C16H11IO (P1), P = 2 GPa by r2SCAN+D3(BJ) -> distance from C to its farthest first-shell neighbor 1.497 Å, volumetric change -12.92 %
C4H3N3 (Pc), P = 3 GPa by r2SCAN+D3(BJ) -> distance from C to its farthest first-shell neighbor 1.400 Å, volumetric change -13.78 %
C6H12Se2 (P-1), at 0.5 GPa by HSE06+D3 -> distance from C to its farthest first-shell neighbor 1.489 Å, volumetric change -5.104 %
C3H6N8 (P-1), P = 1 GPa by r2SCAN+D3(BJ) -> distance from C to its farthest first-shell neighbor 1.387 Å, volumetric change -4.069 %